Calculated properties

Calculations on NiAlP in F-43m with AM05 yield a bulk modulus K of 149 GPa.
Calculations on Pb4CdS5 in R-3m with PET-OMAD-S (machine-learned potential) yield a bulk modulus K of 58 GPa.
Calculations on YCo2BSi in I4mm with HSE yield a bulk modulus K of 145 GPa.
With r²SCAN, we obtain for NaGaSeTe in I2_12_12_1 a bulk modulus K of 26 GPa.